Computed values

half-Heusler ZrNiSi / r²SCAN / mass density 6.08 g/cm3 / atomization energy per atom 5.88 eV atom⁻¹